DFT results

## orthorhombic K3Pd2AuH7 in Pmmm
r2SCAN+rVV10, from the Fermi surface results
directionally averaged Drude plasma energy: 4.94 eV